First-principles data

Calculations on hexagonal intermetallic ZrHfGa4 (space group P6/mmm, No. 191) with r2SCAN yield a D(E) averaged from about 0.2 eV below to about 0.2 eV above EF of 0.169 states/eV per atom.